Q: What does TASK give for intermetallic Zr₅Mo (Cmmm) (under an applied pressure of 16 GPa)?
A: The theoretical band gap is 0.00 eV.

Q: What does r2SCAN give for intermetallic Rh₃Ag₂Cu₂ (I4mm)?
A: The energy of formation is 0.13 eV per atom.

Task: estimate the PBEsol+DMFT result for intermetallic Co₂Pt₂PdNi (P4mm).
Answer: largest lasting moment of a d shell in the paramagnet 1.570 μB, largest instantaneous moment of a d shell 1.888 μB and mass enhancement of the quasiparticles 3.238

Task: estimate the r2SCAN result for CaIn₂SiO₆ (Cc) (under an applied pressure of 2 GPa).
Answer: longest distance from O to its first shell of neighbours 2.525 Å and change in volume -1.976 %

Task: estimate the SevenNet-l3i5+D3(BJ) (machine-learned potential) result for RbScGaF₇ (rubidium scandium gallium fluoride) (Imma).
Answer: energy of formation -3.27 eV per atom

Q: What does MACE-MPA-0 (machine-learned potential) give for intermetallic ZrCo₃Al₂ (P4/mmm)?
A: The lowest optical phonon at the zone centre (negative if imaginary) is 103.7 cm⁻¹.

Q: What does rVV10 give for CH3SnNO (Pnma)?
A: The hole mass (harmonic mean over directions) is 3.154 m_e.

Task: estimate the r2SCAN result for intermetallic RhCu₇ (P6̄m2) (under an applied pressure of 10 GPa).
Answer: change in volume -5.806 %

Q: What does HSE06+D3 give for SeS (P1)?
A: The theoretical smallest direct gap is 3.054 eV.

Task: estimate the PBEsol result for intermetallic MoPt₇ (P6̄m2).
Answer: bulk modulus 291 GPa

Task: estimate the PBEsol result for Ti₅Al₃C (titanium aluminum carbide) (P6₃/mcm).
Answer: energy of formation -0.46 eV per atom

Q: What does HSE06 give for SiO₂ (P6₂22) (remark: doubtful: it includes the strain energy of another functional's geometry)?
A: The energy of formation is -2.92 eV per atom.
Experiment gives SiO2 (alpha, P3121) a formation enthalpy of -910.94 kJ/mol (298 K).